Compound, Functional, Shortest B–Ni bond length between adsorbate and surface [Å], B–H bond distance in the adsorbate [Å]
BH adsorbed on Ni(111), rev-vdW-DF2, 1.96, 1.20